gaseous BMe3(OH2), name: aquatrimethylboron
functional: binary-encounter-Bethe (BEB) theory on Hartree-Fock orbitals with an ωB97M-V threshold
remark: not checked against measurements
total ionization cross section at an incident electron energy of 100 eV: 13.3 Å²
total ionization cross section at an incident electron energy of 200 eV: 10.6 Å²
total ionization cross section at an incident electron energy of 500 eV: 6.19 Å²
total ionization cross section at an incident electron energy of 1000 eV: 3.75 Å²

gaseous MeNO2, name: nitromethane
functional: binary-encounter-Bethe (BEB) theory on Hartree-Fock orbitals with an ωB97M-V threshold
remark: not checked against measurements
total ionization cross section at an incident electron energy of 100 eV: 6.57 Å²
total ionization cross section at an incident electron energy of 200 eV: 5.69 Å²
total ionization cross section at an incident electron energy of 500 eV: 3.57 Å²
total ionization cross section at an incident electron energy of 1000 eV: 2.22 Å²

gaseous IrCl3(OH), name: trichloro(hydroxo)iridium
functional: binary-encounter-Bethe (BEB) theory on Hartree-Fock orbitals with an ωB97M-V threshold
remark: not checked against measurements; its ionization threshold is unsure; Hartree-Fock's electronic state may differ from DFT's
total ionization cross section at an incident electron energy of 100 eV: 14.2 Å²
total ionization cross section at an incident electron energy of 200 eV: 11.5 Å²
total ionization cross section at an incident electron energy of 500 eV: 6.89 Å²
total ionization cross section at an incident electron energy of 1000 eV: 4.21 Å²

gaseous XeF, name: xenon monofluoride
functional: binary-encounter-Bethe (BEB) theory on Hartree-Fock orbitals with an ωB97M-V threshold
remark: not checked against measurements; its ionization threshold is unsure
total ionization cross section at an incident electron energy of 100 eV: 5.51 Å²
total ionization cross section at an incident electron energy of 200 eV: 4.36 Å²
total ionization cross section at an incident electron energy of 500 eV: 2.58 Å²
total ionization cross section at an incident electron energy of 1000 eV: 1.57 Å²

gaseous MoO2H2, name: dihydridodioxomolybdenum
functional: binary-encounter-Bethe (BEB) theory on Hartree-Fock orbitals with an ωB97M-V threshold
remark: not checked against measurements; Hartree-Fock's electronic state may differ from DFT's
total ionization cross section at an incident electron energy of 100 eV: 7.09 Å²
total ionization cross section at an incident electron energy of 200 eV: 6.05 Å²
total ionization cross section at an incident electron energy of 500 eV: 3.77 Å²
total ionization cross section at an incident electron energy of 1000 eV: 2.34 Å²

gaseous TeO2(OH)2, name: dihydroxodioxotellurium
functional: binary-encounter-Bethe (BEB) theory on Hartree-Fock orbitals with an ωB97M-V threshold
remark: not checked against measurements
total ionization cross section at an incident electron energy of 100 eV: 9.05 Å²
total ionization cross section at an incident electron energy of 200 eV: 7.83 Å²
total ionization cross section at an incident electron energy of 500 eV: 4.91 Å²
total ionization cross section at an incident electron energy of 1000 eV: 3.06 Å²

gaseous LaCl3(C2H4), name: trichloro(ethylene)lanthanum
functional: binary-encounter-Bethe (BEB) theory on Hartree-Fock orbitals with an ωB97M-V threshold
remark: not checked against measurements; Hartree-Fock's electronic state may differ from DFT's
total ionization cross section at an incident electron energy of 100 eV: 18.3 Å²
total ionization cross section at an incident electron energy of 200 eV: 14.2 Å²
total ionization cross section at an incident electron energy of 500 eV: 8.16 Å²
total ionization cross section at an incident electron energy of 1000 eV: 4.91 Å²

gaseous MoO2Cl(OMe), name: chloro(methoxo)dioxomolybdenum
functional: binary-encounter-Bethe (BEB) theory on Hartree-Fock orbitals with an ωB97M-V threshold
remark: not checked against measurements; Hartree-Fock's electronic state may differ from DFT's
total ionization cross section at an incident electron energy of 100 eV: 12.8 Å²
total ionization cross section at an incident electron energy of 200 eV: 10.8 Å²
total ionization cross section at an incident electron energy of 500 eV: 6.67 Å²
total ionization cross section at an incident electron energy of 1000 eV: 4.13 Å²

gaseous GaMe(OH)2, name: dihydroxo(methyl)gallium
functional: binary-encounter-Bethe (BEB) theory on Hartree-Fock orbitals with an ωB97M-V threshold
remark: not checked against measurements
total ionization cross section at an incident electron energy of 100 eV: 8.94 Å²
total ionization cross section at an incident electron energy of 200 eV: 7.64 Å²
total ionization cross section at an incident electron energy of 500 eV: 4.87 Å²
total ionization cross section at an incident electron energy of 1000 eV: 3.09 Å²

gaseous LaCl3, name: lanthanum trichloride
functional: binary-encounter-Bethe (BEB) theory on Hartree-Fock orbitals with an ωB97M-V threshold
remark: not checked against measurements; Hartree-Fock's electronic state may differ from DFT's
total ionization cross section at an incident electron energy of 100 eV: 13.7 Å²
total ionization cross section at an incident electron energy of 200 eV: 10.6 Å²
total ionization cross section at an incident electron energy of 500 eV: 6.03 Å²
total ionization cross section at an incident electron energy of 1000 eV: 3.61 Å²

gaseous HfCl4(AsH3), name: (arsine)tetrachlorohafnium
functional: binary-encounter-Bethe (BEB) theory on Hartree-Fock orbitals with an ωB97M-V threshold
remark: not checked against measurements; Hartree-Fock's electronic state may differ from DFT's
total ionization cross section at an incident electron energy of 100 eV: 19.2 Å²
total ionization cross section at an incident electron energy of 200 eV: 14.9 Å²
total ionization cross section at an incident electron energy of 500 eV: 8.53 Å²
total ionization cross section at an incident electron energy of 1000 eV: 5.12 Å²

gaseous Si(CH2SiMe3)Cl3, name: trichloro(trimethylsilylmethyl)silane
functional: binary-encounter-Bethe (BEB) theory on Hartree-Fock orbitals with an ωB97M-V threshold
remark: not checked against measurements
total ionization cross section at an incident electron energy of 100 eV: 24.5 Å²
total ionization cross section at an incident electron energy of 200 eV: 19.0 Å²
total ionization cross section at an incident electron energy of 500 eV: 11.0 Å²
total ionization cross section at an incident electron energy of 1000 eV: 6.58 Å²

gaseous CCl3Br, name: bromotrichloromethane
functional: binary-encounter-Bethe (BEB) theory on Hartree-Fock orbitals with an ωB97M-V threshold
remark: not checked against measurements
total ionization cross section at an incident electron energy of 100 eV: 13.9 Å²
total ionization cross section at an incident electron energy of 200 eV: 10.7 Å²
total ionization cross section at an incident electron energy of 500 eV: 6.16 Å²
total ionization cross section at an incident electron energy of 1000 eV: 3.70 Å²

gaseous C3H8, name: propane
functional: binary-encounter-Bethe (BEB) theory on Hartree-Fock orbitals with an ωB97M-V threshold
remark: not checked against measurements; its ionization threshold is unsure
total ionization cross section at an incident electron energy of 100 eV: 8.30 Å²
total ionization cross section at an incident electron energy of 200 eV: 6.56 Å²
total ionization cross section at an incident electron energy of 500 eV: 3.83 Å²
total ionization cross section at an incident electron energy of 1000 eV: 2.31 Å²

gaseous SiMe2(OH)2, name: dihydroxydimethylsilane
functional: binary-encounter-Bethe (BEB) theory on Hartree-Fock orbitals with an ωB97M-V threshold
remark: not checked against measurements
total ionization cross section at an incident electron energy of 100 eV: 11.6 Å²
total ionization cross section at an incident electron energy of 200 eV: 9.51 Å²
total ionization cross section at an incident electron energy of 500 eV: 5.70 Å²
total ionization cross section at an incident electron energy of 1000 eV: 3.48 Å²

gaseous BMe2(OCH2CF3), name: dimethyl(2,2,2-trifluoroethoxy)borane
functional: binary-encounter-Bethe (BEB) theory on Hartree-Fock orbitals with an ωB97M-V threshold
remark: not checked against measurements
total ionization cross section at an incident electron energy of 100 eV: 14.6 Å²
total ionization cross section at an incident electron energy of 200 eV: 12.6 Å²
total ionization cross section at an incident electron energy of 500 eV: 7.86 Å²
total ionization cross section at an incident electron energy of 1000 eV: 4.90 Å²

gaseous HBr, name: hydrogen bromide
functional: binary-encounter-Bethe (BEB) theory on Hartree-Fock orbitals with an ωB97M-V threshold
remark: not checked against measurements
total ionization cross section at an incident electron energy of 100 eV: 4.27 Å²
total ionization cross section at an incident electron energy of 200 eV: 3.18 Å²
total ionization cross section at an incident electron energy of 500 eV: 1.77 Å²
total ionization cross section at an incident electron energy of 1000 eV: 1.05 Å²

gaseous GeCl2(OH)2, name: dichlorodihydroxygermane
functional: binary-encounter-Bethe (BEB) theory on Hartree-Fock orbitals with an ωB97M-V threshold
remark: not checked against measurements
total ionization cross section at an incident electron energy of 100 eV: 11.3 Å²
total ionization cross section at an incident electron energy of 200 eV: 9.23 Å²
total ionization cross section at an incident electron energy of 500 eV: 5.51 Å²
total ionization cross section at an incident electron energy of 1000 eV: 3.36 Å²

gaseous CH3C≡CH, name: propyne
functional: binary-encounter-Bethe (BEB) theory on Hartree-Fock orbitals with an ωB97M-V threshold
remark: not checked against measurements
total ionization cross section at an incident electron energy of 100 eV: 6.83 Å²
total ionization cross section at an incident electron energy of 200 eV: 5.37 Å²
total ionization cross section at an incident electron energy of 500 eV: 3.13 Å²
total ionization cross section at an incident electron energy of 1000 eV: 1.89 Å²

gaseous [MgBr2]2, name: magnesium dibromide dimer
functional: binary-encounter-Bethe (BEB) theory on Hartree-Fock orbitals with an ωB97M-V threshold
remark: not checked against measurements
total ionization cross section at an incident electron energy of 100 eV: 18.5 Å²
total ionization cross section at an incident electron energy of 200 eV: 13.6 Å²
total ionization cross section at an incident electron energy of 500 eV: 7.52 Å²
total ionization cross section at an incident electron energy of 1000 eV: 4.44 Å²

gaseous IrCl3Br, name: bromotrichloroiridium
functional: binary-encounter-Bethe (BEB) theory on Hartree-Fock orbitals with an ωB97M-V threshold
remark: not checked against measurements; Hartree-Fock's electronic state may differ from DFT's; a ground state's spin is unsure
total ionization cross section at an incident electron energy of 100 eV: 16.0 Å²
total ionization cross section at an incident electron energy of 200 eV: 12.7 Å²
total ionization cross section at an incident electron energy of 500 eV: 7.39 Å²
total ionization cross section at an incident electron energy of 1000 eV: 4.47 Å²

gaseous SbOCl, name: chlorooxoantimony
functional: binary-encounter-Bethe (BEB) theory on Hartree-Fock orbitals with an ωB97M-V threshold
remark: not checked against measurements
total ionization cross section at an incident electron energy of 100 eV: 8.18 Å²
total ionization cross section at an incident electron energy of 200 eV: 6.43 Å²
total ionization cross section at an incident electron energy of 500 eV: 3.74 Å²
total ionization cross section at an incident electron energy of 1000 eV: 2.25 Å²

gaseous WOCl4(OH2), name: aquatetrachlorooxotungsten
functional: binary-encounter-Bethe (BEB) theory on Hartree-Fock orbitals with an ωB97M-V threshold
remark: not checked against measurements; Hartree-Fock's electronic state may differ from DFT's
total ionization cross section at an incident electron energy of 100 eV: 18.3 Å²
total ionization cross section at an incident electron energy of 200 eV: 14.7 Å²
total ionization cross section at an incident electron energy of 500 eV: 8.76 Å²
total ionization cross section at an incident electron energy of 1000 eV: 5.34 Å²

gaseous SiH3(OCH2CF3), name: (2,2,2-trifluoroethoxy)silane
functional: binary-encounter-Bethe (BEB) theory on Hartree-Fock orbitals with an ωB97M-V threshold
remark: not checked against measurements
total ionization cross section at an incident electron energy of 100 eV: 11.1 Å²
total ionization cross section at an incident electron energy of 200 eV: 9.69 Å²
total ionization cross section at an incident electron energy of 500 eV: 6.14 Å²
total ionization cross section at an incident electron energy of 1000 eV: 3.84 Å²

gaseous CoBr2, name: cobalt dibromide
functional: binary-encounter-Bethe (BEB) theory on Hartree-Fock orbitals with an ωB97M-V threshold
remark: not checked against measurements; Hartree-Fock's electronic state may differ from DFT's
total ionization cross section at an incident electron energy of 100 eV: 10.1 Å²
total ionization cross section at an incident electron energy of 200 eV: 7.89 Å²
total ionization cross section at an incident electron energy of 500 eV: 4.69 Å²
total ionization cross section at an incident electron energy of 1000 eV: 2.88 Å²

gaseous Ta(tBu)Cl4, name: (tert-butyl)tetrachlorotantalum
functional: binary-encounter-Bethe (BEB) theory on Hartree-Fock orbitals with an ωB97M-V threshold
remark: not checked against measurements; Hartree-Fock's electronic state may differ from DFT's
total ionization cross section at an incident electron energy of 100 eV: 25.0 Å²
total ionization cross section at an incident electron energy of 200 eV: 19.7 Å²
total ionization cross section at an incident electron energy of 500 eV: 11.5 Å²
total ionization cross section at an incident electron energy of 1000 eV: 6.94 Å²

gaseous ZrCl3(OMe), name: trichloro(methoxo)zirconium
functional: binary-encounter-Bethe (BEB) theory on Hartree-Fock orbitals with an ωB97M-V threshold
remark: not checked against measurements; Hartree-Fock's electronic state may differ from DFT's
total ionization cross section at an incident electron energy of 100 eV: 16.1 Å²
total ionization cross section at an incident electron energy of 200 eV: 12.9 Å²
total ionization cross section at an incident electron energy of 500 eV: 7.57 Å²
total ionization cross section at an incident electron energy of 1000 eV: 4.59 Å²

gaseous SiCl2, name: silicon dichloride
functional: binary-encounter-Bethe (BEB) theory on Hartree-Fock orbitals with an ωB97M-V threshold
remark: not checked against measurements
total ionization cross section at an incident electron energy of 100 eV: 8.81 Å²
total ionization cross section at an incident electron energy of 200 eV: 6.68 Å²
total ionization cross section at an incident electron energy of 500 eV: 3.77 Å²
total ionization cross section at an incident electron energy of 1000 eV: 2.25 Å²

gaseous GaMeCl2, name: dichloro(methyl)gallium
functional: binary-encounter-Bethe (BEB) theory on Hartree-Fock orbitals with an ωB97M-V threshold
remark: not checked against measurements
total ionization cross section at an incident electron energy of 100 eV: 11.3 Å²
total ionization cross section at an incident electron energy of 200 eV: 8.97 Å²
total ionization cross section at an incident electron energy of 500 eV: 5.38 Å²
total ionization cross section at an incident electron energy of 1000 eV: 3.33 Å²

gaseous SnCl4(NCMe), name: (acetonitrile)tetrachlorotin
functional: binary-encounter-Bethe (BEB) theory on Hartree-Fock orbitals with an ωB97M-V threshold
remark: not checked against measurements
total ionization cross section at an incident electron energy of 100 eV: 20.6 Å²
total ionization cross section at an incident electron energy of 200 eV: 16.0 Å²
total ionization cross section at an incident electron energy of 500 eV: 9.25 Å²
total ionization cross section at an incident electron energy of 1000 eV: 5.56 Å²

gaseous SiMe3Cl, name: chlorotrimethylsilane
functional: binary-encounter-Bethe (BEB) theory on Hartree-Fock orbitals with an ωB97M-V threshold
remark: not checked against measurements
total ionization cross section at an incident electron energy of 100 eV: 14.4 Å²
total ionization cross section at an incident electron energy of 200 eV: 11.2 Å²
total ionization cross section at an incident electron energy of 500 eV: 6.43 Å²
total ionization cross section at an incident electron energy of 1000 eV: 3.86 Å²

gaseous AlMe2Cl, name: chlorodimethylaluminium (DMAC)
functional: binary-encounter-Bethe (BEB) theory on Hartree-Fock orbitals with an ωB97M-V threshold
remark: not checked against measurements
total ionization cross section at an incident electron energy of 100 eV: 11.4 Å²
total ionization cross section at an incident electron energy of 200 eV: 8.78 Å²
total ionization cross section at an incident electron energy of 500 eV: 5.01 Å²
total ionization cross section at an incident electron energy of 1000 eV: 3.00 Å²